DFT results

| Formula | Space group | Case | Method | Remark | Result |
|---|---|---|---|---|---|
| rhombohedral BaTiO3 | R3m | Nb on Ba's site | DD-RSH-CAM | less sure for a partly filled d or f shell | transition level above valence band (+3/+2) 3.02 eV; transition level below conduction band (+3/+2) 2.17 eV; transition level above valence band (+2/+1) 3.94 eV; transition level below conduction band (+2/+1) 1.25 eV |
| alpha-Al2O3 | R-3c, rhombohedral | C-for-O substitution next to a Si-for-Al substitution, minimum-energy configuration at every charge state | HSE | not checked against measurements | change in formation energy at a hydrostatic volume change of -1.5% (charge -1, Fermi level at the valence band top) 118 meV; change in formation energy at a hydrostatic volume change of +1.5% (charge -1, Fermi level at the valence band top) -117 meV; change in formation energy at -2% biaxial strain in the (001) plane (charge -1, Fermi level at the valence band top) 220 meV; change in formation energy at +2% biaxial strain in the (001) plane (charge -1, Fermi level at the valence band top) -430 meV; change in formation energy at -1% strain under uniaxial stress along [100] in the most favourable orientation (charge -1, Fermi level at the valence band top) 17 meV; change in formation energy at +1% strain under uniaxial stress along [100] in the most favourable orientation (charge -1, Fermi level at the valence band top) -92 meV |